Computed values

tetragonal In2Ga3AlP6 (P-4m2, #115) | r2SCAN | computed band gap Eg 1.64 eV
NbMoS3Se (P3m1), -0.75% uniaxial strain along [11-20] | r2SCAN+D3(BJ) (remark: without LO-TO splitting) | highest optical phonon frequency at Γ 428 cm-1